With DFT (r2SCAN), we obtain for AlN (space group P63mc) (wurtzite structure, in tension along [10-10], other stresses relaxed) a length of the most stretched Al–N bond at 12.5% tensile strain of 2.013 angstrom, a length of the most stretched Al–N bond at 15% tensile strain of 2.048 angstrom and a length of the most stretched Al–N bond at 15.6% tensile strain of 2.046 angstrom.